compound, space group, method, result
monoclinic Ti₆Cr₆Ge₃SiSb₂, P2₁/m, r2SCAN meta-GGA, shear modulus 63 GPa; Young's modulus 160 GPa
orthorhombic CoAl₂, Pnma, r2SCAN meta-GGA, volume 13 Å³ per atom